Simulation summary

When a neutral Pd-on-Pt antisite defect (next to 4 Pd, 6 Pt and 2 V) in VPt4Pd2 in C2/m (supercell of 28 atoms) is calculated with r2SCAN, the mean radial displacement of the defect's first coordination shell (positive outward) is 0.003 Å and the largest displacement magnitude among host-lattice atoms is 0.039 Å.